1. amorphous InGaZnO_x (In/Ga/Zn molar ratio 3/2/1), O atom (bonded to 2 In and 1 Ga; 3.77 Å from the defect) at interstitial H (charge +1; as a hydroxyl; nearest metals In at 2.4 Å, In at 2.6 Å, Ga at 2.6 Å, Ga at 2.6 Å and Zn at 2.7 Å): r2SCAN meta-GGA (remark: not checked against measurements; a learned potential made the glass; without the cell's charged background, about 0.2 eV higher per unit of positive charge; with the core hole its sign may differ) initial-state oxygen 1s core-electron binding energy minus its mean value in the film without defects 0.16 eV, initial-state chemical shift of the O 1s XPS binding energy from the same atom's defect-free value 0.02 eV
2. a-InGaZnO4 (low density, 5.24 g/cc), O atom (bonded to 1 In, 2 Ga and 1 Zn; 2.98 Å from the defect) at an O vacancy (charge +2; the missing O was bonded to 1 In and 2 Zn; nearest metals Zn at 2.2 Å, In at 2.4 Å, Zn at 3.0 Å, Ga at 3.1 Å and Ga at 3.2 Å): r2SCAN meta-GGA (remark: not checked against measurements; a learned potential made the glass; without the cell's charged background, about 0.2 eV higher per unit of positive charge; with the core hole its sign may differ) initial-state oxygen 1s core-electron binding energy minus its mean value in the film without defects 1.07 eV, initial-state chemical shift of the O 1s XPS binding energy from the same atom's defect-free value 0.20 eV
3. amorphous InGa3Zn2O8 capped with amorphous Al2O3, model's only O atom bonded to one Al, one Ga, one In and one Zn in the amorphous InGa3Zn2O8 in a stack: PBEsol on HSE06 geometries (remark: atoms' shifts narrowly missed their lab check; one small model of the interface) initial-state O 1s binding energy minus the mean value inside amorphous InGa3Zn2O8 -0.47 eV
4. amorphous In-Ga-Zn oxide (In:Ga:Zn = 5:1:3), O atom (bonded to 3 In and 1 Zn; 3.17 Å from the defect) at an O vacancy holding one H (charge +1; as H on metal; the missing O was bonded to 3 In and 1 Zn; nearest metals In at 1.9 Å, In at 2.5 Å, In at 2.5 Å, Zn at 2.6 Å and In at 3.3 Å): r2SCAN meta-GGA (remark: not checked against measurements; a learned potential made the glass; includes a lasting rearrangement of the glass; without the cell's charged background, about 0.2 eV higher per unit of positive charge; with the core hole its sign may differ) initial-state oxygen 1s core-electron binding energy minus its mean value in the film without defects 0.29 eV, initial-state chemical shift of the O 1s XPS binding energy from the same atom's defect-free value -0.12 eV
5. amorphous InGaZnO_x (In/Ga/Zn molar ratio 2/1/1), O atom (of a hydroxyl; neighbours In at 2.22 Å (which has 5 O), In at 2.30 Å (6 O), In at 2.45 Å (6 O); H at 0.986 Å; 0.99 Å from the defect) at interstitial H (charge +1; as a hydroxyl; nearest metals In at 2.6 Å, Ga at 2.6 Å, In at 2.6 Å, Ga at 2.6 Å and In at 2.9 Å): r2SCAN meta-GGA (remark: not checked against measurements; a learned potential made the glass; includes a lasting rearrangement of the glass; without the cell's charged background, about 0.2 eV higher per unit of positive charge; with the core hole its sign may differ) initial-state oxygen 1s core-electron binding energy minus its mean value in the film without defects 0.79 eV, initial-state chemical shift of the O 1s XPS binding energy from the same atom's defect-free value 0.61 eV
6. amorphous In-Zn oxide (In:Zn = 1:5), O atom (bonded to 1 In and 3 Zn; 3.27 Å from the defect) at an O vacancy (charge 0; the missing O was bonded to 4 Zn; nearest metals Zn at 1.5 Å, Zn at 1.8 Å, Zn at 2.0 Å, Zn at 2.4 Å and Zn at 3.2 Å): r2SCAN meta-GGA (remark: not checked against measurements; a learned potential made the glass; with the core hole its sign may differ) initial-state oxygen 1s core-electron binding energy minus its mean value in the film without defects -0.21 eV, initial-state chemical shift of the O 1s XPS binding energy from the same atom's defect-free value -0.06 eV
7. non-crystalline In-Ga oxide of metal composition In:Ga = 1:1, O atom (bonded to 2 In and 1 Ga; to 1 In and 2 Ga without the defect; 2.72 Å from the defect) at an O vacancy (charge +2; the missing O was bonded to 1 In and 2 Ga; nearest metals In at 2.1 Å, Ga at 2.2 Å, Ga at 2.3 Å, Ga at 2.7 Å and Ga at 3.2 Å): r2SCAN meta-GGA (remark: not checked against measurements; a learned potential made the glass; includes a lasting rearrangement of the glass; without the cell's charged background, about 0.2 eV higher per unit of positive charge; with the core hole its sign may differ) initial-state oxygen 1s core-electron binding energy minus its mean value in the film without defects 0.45 eV, initial-state chemical shift of the O 1s XPS binding energy from the same atom's defect-free value 0.03 eV
8. non-crystalline In-Zn oxide of metal composition In:Zn = 1:1, O atom (bonded to 3 Zn; 3.62 Å from the defect) at an O vacancy holding one H (charge +1; as H on metal; the missing O was bonded to 2 In and 1 Zn; nearest metals Zn at 1.9 Å, In at 1.9 Å, In at 2.1 Å, Zn at 3.4 Å and Zn at 3.5 Å): r2SCAN meta-GGA (remark: not checked against measurements; a learned potential made the glass; without the cell's charged background, about 0.2 eV higher per unit of positive charge; with the core hole its sign may differ) initial-state oxygen 1s core-electron binding energy minus its mean value in the film without defects -0.30 eV, initial-state chemical shift of the O 1s XPS binding energy from the same atom's defect-free value 0.05 eV